First-principles data

Q: What does r2SCAN+SOC give for palladium-site hafnium (Hf_{Pd}) in A15 V₃Pd (space group Pm3̄n, No. 223) (1/8 substitution)?
A: The density of states within about 0.4 eV of the Fermi level is 1.170 states/eV per atom.

Task: estimate the vdW-DF3-opt2 result for Zr2TiAl3 (space group P63/mmc).
Answer: density of states within about 0.4 eV of the Fermi level 0.953 states/eV per atom

Task: estimate the HSE06 hybrid DFT result for aluminum-site cadmium (CdAl) (next to 4 Rh and 4 Ru) in Ru₃RhAl₄ (space group P4/mmm, No. 123) (1/16 substitution).
Answer: density of states within about 0.4 eV of the Fermi level 0.482 states/eV per atom

Task: estimate the MS-B86bl result for indium-site iridium (IrIn) in indium(II) telluride (space group Fm3̄m, No. 225) (1/16 substitution).
Answer: density of states within about 0.4 eV of the Fermi level 0.408 states/eV per atom

Task: estimate the HSE03 result for platinum-site palladium (PdPt) (site 1 of 3) in Zr₃Pt₄ (space group R3̄, No. 148) (1/16 substitution).
Answer: density of states within about 0.4 eV of the Fermi level 0.494 states/eV per atom

Q: What does DFT-LDA give for cobalt-site ruthenium (RuCo) (site 4 of 7) in Co₇Ni₂Cu (space group P3m1, No. 156) (Ru doping level: 14.3%)?
A: The density of states within about 0.4 eV of the Fermi level is 1.189 states/eV per atom, the spin polarisation near the Fermi level is -37.84 %, the net spin moment of the cell is 10.02 μB and the largest spin moment on one atom is 1.594 μB.

Q: What does OFR2 give for titanium-site zirconium (ZrTi) in TiPtPd (space group Pnma, No. 62) (1/8 substitution)?
A: The density of states within about 0.4 eV of the Fermi level is 0.604 states/eV per atom.

Task: estimate the r2SCAN+SOC result for In substituting for Si in Zr3SiN (space group Cmcm) (1 in 6).
Answer: density of states within about 0.4 eV of the Fermi level 0.470 states/eV per atom

Task: estimate the r2SCAN meta-GGA result for neutral antisite tin on the magnesium sublattice (SnMg) (site 3 of 5) in Mg₁₂InSn₃ (space group P4/mmm, No. 123) (32-atom simulation cell).
Answer: density of states within about 0.4 eV of the Fermi level 0.336 states/eV per atom

Task: estimate the optB88-vdW result for Co₂AlSi₂ (space group P3̄m1, No. 164).
Answer: density of states within about 0.4 eV of the Fermi level 0.340 states/eV per atom

Task: estimate the MS-PBEl result for ZrPdIn5 (space group P4/mmm).
Answer: density of states within about 0.4 eV of the Fermi level 0.451 states/eV per atom

Task: estimate the AM05 result for tungsten-site hafnium (HfW) in tungsten diarsenide (space group C2/m, No. 12) (1/12 substitution).
Answer: density of states within about 0.4 eV of the Fermi level 0.413 states/eV per atom

Task: estimate the DFT-LDA result for Ti₃Ru₃IrPt₂Sn₃ (space group Imm2, No. 44).
Answer: density of states within about 0.4 eV of the Fermi level 0.430 states/eV per atom

Task: estimate the r2SCAN+SOC result for La₂Pd₅Zn₂ (space group P4/mmm, No. 123).
Answer: density of states within about 0.4 eV of the Fermi level 0.428 states/eV per atom

Task: estimate the DFT-LDA result for Mg₃Y₃PtPd₂ (space group P31m, No. 157).
Answer: density of states within about 0.4 eV of the Fermi level 0.729 states/eV per atom

Q: What does DFT-LDA give for Nb5Sn (space group C2/m)?
A: The density of states within about 0.4 eV of the Fermi level is 0.877 states/eV per atom.

Task: estimate the MS-B86bl result for In₆N₃PAs₂ (space group P31m, No. 157).
Answer: density of states within about 0.4 eV of the Fermi level 0.140 states/eV per atom

Q: What does rVV10 give for TaW2S6 (space group Cm) (remark: doubtful: the average over energy may be far from the value at the Fermi level itself, and can even change the other way)?
A: The density of states within about 0.4 eV of the Fermi level is 0.305 states/eV per atom.

Q: What does DFT-LDA give for neutral antisite scandium on the hafnium sublattice (ScHf) in MgSc₂Hf (space group R3̄m, No. 166) (36-atom simulation cell)?
A: The density of states within about 0.4 eV of the Fermi level is 1.293 states/eV per atom.

Task: estimate the GGA-PBEsol result for Ag (space group Fm-3m).
Answer: density of states within about 0.4 eV of the Fermi level 0.262 states/eV per atom

Q: What does optPBE-vdW give for iridium-site palladium (PdIr) in Y₃Ir₂RhZn₃ (space group P6̄2m, No. 189) (Pd doping level: 25%)?
A: The density of states within about 0.4 eV of the Fermi level is 0.543 states/eV per atom.

Task: estimate the GGA-PBEsol result for Hf₄RhAu (space group P4/mmm, No. 123).
Answer: density of states within about 0.4 eV of the Fermi level 0.599 states/eV per atom

Q: What does HSE12s give for a neutral niobium-site vacancy (VNb) in TiNbZnSn (space group Pmmm, No. 47) (32-atom simulation cell)?
A: The density of states within about 0.4 eV of the Fermi level is 0.400 states/eV per atom.

Task: estimate the r2SCAN+D3(BJ)-ATM result for a neutral indium-site vacancy (VIn) in Nb₅In (space group P4/mmm, No. 123) (24-atom simulation cell).
Answer: density of states within about 0.4 eV of the Fermi level 0.883 states/eV per atom